DFT results

* Nd2Zr2O7 in Fd-3m, No. 227: the study of doping limits (r2SCAN, against HSE06's band edges) n-type pinning energy below the CBM 0.68 eV, p-type pinning level E_pin − E_VBM 1.33 eV
* Ca3Ga2N4 in C2/c, No. 15: the study of doping limits (r2SCAN, against HSE06's band edges) n-type pinning energy below the CBM 0.76 eV, p-type pinning level E_pin − E_VBM 0.37 eV
* MgInGaTe4 in I-4, No. 82: the study of doping limits (r2SCAN, against HSE06's band edges) n-type pinning energy below the CBM 0.64 eV, p-type pinning level E_pin − E_VBM 0.75 eV, lower of the two doping limits, each measured into the gap from its band edge 0.64 eV
* K2S3 in Cmc2_1, No. 36: the study of doping limits (r2SCAN+rVV10, against HSE06's band edges) n-type pinning energy below the CBM 0.50 eV, p-type pinning level E_pin − E_VBM -0.37 eV
* wurtsalt ZnZrN2 in P3m1: the study of doping limits (r2SCAN, against HSE06's band edges) n-type pinning energy below the CBM 1.006 eV, p-type pinning level E_pin − E_VBM 1.18 eV
* LaCuTeSe in P21/c: the study of doping limits (r2SCAN+rVV10, against HSE06's band edges) n-type pinning energy below the CBM 0.45 eV, p-type pinning level E_pin − E_VBM -0.29 eV, max(n-type doping limit below CBM, p-type doping limit above VBM) 0.45 eV
* ZnGaGeAs3 in Cm: the study of doping limits (r2SCAN+rVV10, against HSE06's band edges) n-type pinning energy below the CBM 0.15 eV, p-type pinning level E_pin − E_VBM -0.22 eV
* kesterite-type Cu2ZnSnS4: the study of doping limits (r2SCAN, against HSE06's band edges) n-type pinning energy below the CBM 0.46 eV, p-type pinning level E_pin − E_VBM 0.21 eV
* CuAs2 in P21/c: the study of doping limits (r2SCAN, against HSE06's band edges) n-type pinning energy below the CBM 0.22 eV, p-type pinning level E_pin − E_VBM -0.43 eV, lower of the two doping limits, each measured into the gap from its band edge -0.43 eV
* Ba2ZnP2 in Ibam, No. 72: the study of doping limits (r2SCAN+rVV10, against HSE06's band edges) n-type pinning energy below the CBM 0.07 eV, p-type pinning level E_pin − E_VBM -0.17 eV, lower of the two doping limits, each measured into the gap from its band edge -0.17 eV
* InAl2As3 in Cc, No. 9: the study of doping limits (r2SCAN+rVV10, against HSE06's band edges) n-type pinning energy below the CBM -0.131 eV, p-type pinning level E_pin − E_VBM -0.35 eV
* BaAl2Te4 in P4/nbm, No. 125: the study of doping limits (r2SCAN, against HSE06's band edges) n-type pinning energy below the CBM -0.07 eV, p-type pinning level E_pin − E_VBM 0.12 eV, max(n-type doping limit below CBM, p-type doping limit above VBM) 0.12 eV
* Ag2CdSnTe4 in I-42m, No. 121: the study of doping limits (r2SCAN+rVV10, against HSE06's band edges) n-type pinning energy below the CBM 0.12 eV, p-type pinning level E_pin − E_VBM 0.07 eV
* AgB3O5 in Pna2_1, No. 33: the study of doping limits (r2SCAN, against HSE06's band edges) n-type pinning energy below the CBM 1.32 eV
* Ag2ZnGeTe4 in I-4, No. 82: the study of doping limits (r2SCAN, against HSE06's band edges) n-type pinning energy below the CBM 0.211 eV, p-type pinning level E_pin − E_VBM -0.13 eV
* Ba4TiP4 in P-43n, No. 218: the study of doping limits (r2SCAN+rVV10, against HSE06's band edges) n-type pinning energy below the CBM -0.08 eV, p-type pinning level E_pin − E_VBM 0.19 eV